Simulation summary

At the DFT-PBEsol level, InAl₄BP₆ [P3m1] shows a v_t (polycrystal) of 3.784 km s⁻¹ and a θ_D from the mean sound velocity of 464.9 K. According to DFT-r2SCAN, MgZnGeSe₄ [I-4] has a static dielectric constant ε_0 of 8.4.